Calculated properties

Task: estimate the r²SCAN+U result for F6LaV (#225).
Answer: mean atomic volume 19.5 A^3/atom